Li2B3ON3 (Pmm2)
functional: r2SCAN
net magnetization: 0.00 Bohr magnetons per atom